Calculated properties

Formula & Space group & System & Theory & Total magnetic moment per atom [μB/atom] \\
\hline
V$_{3}$WS$_{4}$Te$_{4}$ & #187 & - & DFT (LDA) & 0.09 \\
Ce2Zn17 & R-3m & - & LDA (VWN) & 0.07 \\
MnTiTe$_{4}$ & #12 & biaxially strained by +1.6% in the (100) plane & r²SCAN+rVV10 & 0.57 \\
PbNiK$_{2}$O$_{4}$ & #10 & AFM, alternating (010) planes & DFT-PBEsol & 0.00 \\
CoTi$_{2}$ & #139 & uniaxial [110] strain of +1.2% & LDA (VWN) & 0.00 \\
VNiO$_{4}$ & #13 & uniaxial [010] strain of -0.75% & DFT (r2SCAN) & 0.17 \\
Mn$_{2}$YC$_{2}$ & #139 & AFM, alternating (110) planes & PBEsol+SOC & 0.00 \\
SnCr$_{2}$Ag$_{2}$S$_{6}$ & #5 & - & DFT-PBEsol & 0.55 \\